Computed values

compound; symmetry; functional; calculated bandgap energy [eV]
In2GaAs3; P3m1, No. 156; HSE06 hybrid DFT; 0.4
Sc2IF5; P4/mbm, No. 127; DD-RSH-CAM with spin-orbit coupling; 6.4
In2TiO5 (indium titanate); Pnma, No. 62; HSE06 hybrid DFT; 3.7
BeIn15As15Te; Cm; HSEsol; 0.6